Calculated properties

Within HSE06+D3, (Te2S2)(SO3F)2 (P-1, No. 2) is found to have a net magnetization of 0.00 Bohr magnetons per atom.
Within r2SCAN, Pd3BH (R3c, No. 161) is found to have a net magnetization of 0.00 Bohr magnetons per atom.